{"formula": "LiO3", "sg": "Imm2", "case": "(010) surface, 9.9 Å film", "xc": "PET-OMat-S (machine-learned potential)", "specific surface energy [J m-2]": 0.32}
{"formula": "Pd5Zn2Al", "sg": "I4/mmm", "case": "(100) surface, 6.0 Å film", "xc": "r2SCAN", "specific surface energy [J m-2]": 1.55}